First-principles data

Formula	Case	Functional	Remark	¹¹⁵In quadrupolar coupling constant C_Q [MHz]
amorphous InGaZnO4 (cooled at 270 K/ps)	In atom (bonded to 6 O; 3.61 Å from the defect) at interstitial H (charge -1; as H on metal; nearest metals Ga at 1.6 Å, Zn at 2.5 Å, Zn at 2.8 Å, Ga at 3.1 Å and Ga at 3.2 Å)	HSE06 on r²SCAN geometries	such values missed their lab check, which had only other elements; a learned potential made the glass; usually not the lowest form at this charge	-141